crystal, case, functional, result
CH3 adsorbed on Ni-terminated δ-Ni2Si(100) (axes b < a < c) precovered with 22.9 Ni per nm², surface cell area 1.05 nm², rev-vdW-DF2, nearest surface Ni distance from adsorbate C 1.97 Å; nearest surface Ni distance from adsorbate H 1.80 Å; length of the longest C-H bond within the adsorbed species 1.14 Å
clean Ni(100) surface with adsorbed CH3CO2H, molecularly adsorbed at 1.04 per nm², vdW-DF2, minimum C-Ni distance between adsorbate C and surface Ni 2.03 Å